DFT results

Task: estimate the PBEsol result for DyFeCo4 (P-6m2).
Answer: density of states within about 0.2 eV of the Fermi level 2.057 states/eV per atom, spin polarisation near the Fermi level -79.94 % and largest spin moment on one atom 4.595 μB

Task: estimate the GFN1-xTB (tight binding) result for ordered Sn0.25Si0.75 (R3m).
Answer: volume 24.1 Å³ per atom

Task: estimate the PET-MAD-S 1.6 (machine-learned potential) result for SnGe2N4 (R3m) (+0.8% equibiaxial strain in (0001)).
Answer: volume 11.2 Å³ per atom

Task: estimate the PBEsol result for ordered Cd0.5Zn0.5Se (Cm).
Answer: lattice constant a 15.30 Å, lattice constant b 4.128 Å, lattice constant c 7.200 Å, density 5.529 g/cm³, mean distance to the nearest neighbour 2.493 Å and β of the conventional cell 117.5 °

Q: What does LDA give for GaBS2 (P-6m2) (-1.2% equibiaxial strain in (0001))?
A: The volume is 16.2 Å³ per atom.

Task: estimate the r2SCAN+SOC result for a sheet of WSSe.
Answer: electron affinity 3.89 eV

Task: estimate the PBE+D3(BJ) result for HfZrTa2S8 (P2/m).
Answer: formation energy -1.38 eV per atom

Q: What does SevenNet-0 (machine-learned potential) give for SiGe5P8 (Pm)?
A: The formation energy is 0.10 eV per atom.

Q: What does PBEsol give for Ti3TaNb2C6 (P-6m2)?
A: The density of states within about 0.4 eV of the Fermi level is 0.432 states/eV per atom.

Task: estimate the PBEsol result for Mg2Cd2Te3Se (C2) (-1.5% biaxial strain in the (001) plane, other dimensions held).
Answer: electron effective mass 0.13 electron masses

Task: estimate the PBEsol result for sodium lanthanum titanate (P4/mmm).
Answer: volume 11.6 Å³ per atom

Task: estimate the SevenNet-0 (machine-learned potential) result for MgZnTe2 (P-4m2) (remark: without LO-TO splitting).
Answer: highest zone-center phonon 262 cm⁻¹

Task: estimate the SevenNet-l3i5 (machine-learned potential) result for Na3AgS2 (Ibam) (+0.5% equibiaxial strain in (001)).
Answer: energy relative to the unstrained cell 0.167 meV/atom and mean in-plane stress, positive in tension 0.225 GPa

Q: What does PBE+U give for Co2TcO4 (Imma)?
A: The lattice constant a is 5.986 Å, the lattice constant b is 6.118 Å and the lattice constant c is 8.655 Å.

Q: What does PBEsol give for In2GaAlSe6 (P-6m2) (remark: doubtful)?
A: The elastic constant C44 is 29.60 GPa, the Poisson's ratio (Hill average) is 0.362, the longitudinal speed of sound in a polycrystal is 4.080 km/s, the transverse speed of sound in a polycrystal is 1.899 km/s and the elastic Debye temperature is 219.8 K.

Q: What does optB88-vdW give for ordered Mg0.5Zn0.5O (P-4m2) (+1.2% equibiaxial strain in (001))?
A: The calculated band gap is 2.06 eV.
In experiments on Mg0.5Zn0.5O (alloy), the band gap is 4.5 eV (film, metastable solid solution).